Calculated properties

[DFT-LDA] cubic perovskite CaVO3 (remark: doubtful): largest local spin magnetic moment μ_spin = 0.169 μB
[r2SCAN meta-GGA] K2BaIrO4 [No. 119], +2% biaxial (001) strain at constant perpendicular cell length: largest local spin magnetic moment μ_spin = 1.676 μB, strain energy Es = 7.752 meV atom⁻¹, average in-plane stress (σxx + σyy)/2 (tensile > 0) = 3.639 GPa
[r2SCAN+D3(BJ)] VSSe [No. 8], FM ordering: largest local spin magnetic moment μ_spin = 1.106 μB
[r2SCAN0] MnHfF6 [No. 225], parallel magnetic moments: largest local spin magnetic moment μ_spin = 4.685 μB
[DFT (PBEsol)] Ce2Ag2O2TeS [No. 74]: largest local spin magnetic moment μ_spin = 0.853 μB
[MGGAC] Cr3GaTiSe8 [No. 160], parallel magnetic moments: largest local spin magnetic moment μ_spin = 3.033 μB
[r2SCAN meta-GGA] Ba3IrO6 [No. 12], +2.4% biaxial (010) strain at constant perpendicular cell length (remark: doubtful: two programs disagree under PBEsol): largest local spin magnetic moment μ_spin = 1.655 μB, strain energy Es = 11.65 meV atom⁻¹
[HSE06 hybrid DFT] CrCdO6I [No. 149]: largest local spin magnetic moment μ_spin = 2.839 μB
[DFT-LDA] Mg2Mn2S3Te [Cm], spins up-up-down: largest local spin magnetic moment μ_spin = 4.365 μB, energy relative to the solution from a ferromagnetic initial guess = -244.0 meV per Mn atom
[HSE06 hybrid DFT] RbCrSe2 [No. 166], cell parameters taken from CsCrSe2: largest local spin magnetic moment μ_spin = 3.204 μB
[HSE06 hybrid DFT] MnBSbO [No. 26], cell parameters taken from MnBAsO: largest local spin magnetic moment μ_spin = 3.979 μB
[PBEsol+SOC] VSe (vanadium(II) selenide) [No. 63]: largest local spin magnetic moment μ_spin = 2.077 μB, maximum absolute m_orb over all atomic sites = 0.007 μB
[HSE12s] Cr2PdTe6 [No. 162]: largest local spin magnetic moment μ_spin = 3.310 μB
[PBEsol+SOC] SrBiFeNbO6 [No. 146]: largest local spin magnetic moment μ_spin = 3.556 μB, maximum absolute m_orb over all atomic sites = 0.041 μB
[DFT (PBEsol)] Li2MnGeSe4 [No. 121], parallel magnetic moments: largest local spin magnetic moment μ_spin = 4.057 μB
[HSE06+D3(BJ)] C16H28CuN2O2 [No. 15]: largest local spin magnetic moment μ_spin = 0.691 μB
[DFT-LDA] AgRu [No. 123] (remark: doubtful): largest local spin magnetic moment μ_spin = 0.000 μB
[r2SCAN meta-GGA] thortveitite-type manganese(II) diarsenate, spins antiparallel between neighbouring (100) planes: largest local spin magnetic moment μ_spin = 4.550 μB, energy relative to the FM-initialized state = -8.85 meV per Mn atom
[WC] CsTiSe2 [C2/c], -3% biaxial strain in the (100) plane: largest local spin magnetic moment μ_spin = 1.037 μB
[HSE03] CoCuO4 [No. 109]: largest local spin magnetic moment μ_spin = 0.829 μB
[r2SCAN meta-GGA] magnetite (triiron tetraoxide), +1.5% [110]/[001] shear strain: largest local spin magnetic moment μ_spin = 3.822 μB [experimental value: unstrained Fe3O4 (Fd-3m): ordered moment 3.82 μB (single crystal, for Fe, 298 K, A (tetrahedral) site, 1.2% Ti, room temperature uncertain)]
[HSE06+D3(BJ)] VHfTaS6 [No. 148], 100% unlike-species pairs, R-3 ordering: largest local spin magnetic moment μ_spin = 1.801 μB
[r2SCAN meta-GGA] Ag2FeSnS4 [No. 42], biaxially strained by -1% in the (001) plane: largest local spin magnetic moment μ_spin = 3.276 μB
[rev-vdW-DF2] MnGeO2 [No. 36], biaxially strained by -2% in the (010) plane: largest local spin magnetic moment μ_spin = 4.086 μB, strain energy Es = 4.521 meV atom⁻¹, average in-plane stress (σxx + σyy)/2 (tensile > 0) = -2.579 GPa
[HSE06 hybrid DFT] Ba5V5O14 [No. 164]: largest local spin magnetic moment μ_spin = 2.190 μB
[TM] KMn2Cl7 [No. 65] (remark: not the ground state): largest local spin magnetic moment μ_spin = 3.688 μB
[TPSS] LiCrSe2 [P-3m1]: largest local spin magnetic moment μ_spin = 3.000 μB
[Hartree-Fock] C12H24MnN6O2S4 [P21/c], at 2 GPa: largest local spin magnetic moment μ_spin = 4.561 μB
[r2SCAN meta-GGA] MnReIr8 [No. 83], parallel magnetic moments: largest local spin magnetic moment μ_spin = 3.617 μB
[DFT-LDA] Fe6AlSi [No. 166]: largest local spin magnetic moment μ_spin = 2.456 μB
[HSE06 hybrid DFT] BaCaMnO4 [No. 107]: largest local spin magnetic moment μ_spin = 2.700 μB
[HSE06 hybrid DFT] Cu2GaMnSe4 [C2]: largest local spin magnetic moment μ_spin = 4.281 μB